We ran DFT-HSE06 on an O vacancy near the HfO2/In-terminated InP(001) interface (1.2 Å into the amorphous HfO2 from interface 1, the upper cation-terminated (001) face of InP against HfO2, at a site bonded to 2 Hf + 1 In) (remark: one site in one model; shallow levels aren't counted; a nearby site is lower; a lower state of another sort isn't counted; a lower structure may be missing) and found that its stable charge with the Fermi level at the VBM of InP is 2 e and its stable charge with the Fermi level at the CBM of InP is 0.00 e.
When near-interface In_P in the Al2O3/In-terminated InP(001) system (4.7 Å into the InP from interface 2, the lower cation-terminated (001) face of InP against Al2O3, at a site bonded to 4 In) is calculated with DFT-HSE06 (remark: one site in one model; shallow levels aren't counted; includes a wider rearrangement of the stack), the stable charge with the Fermi level at the VBM of InP is 4 e and the stable charge with the Fermi level at the CBM of InP is -1 e.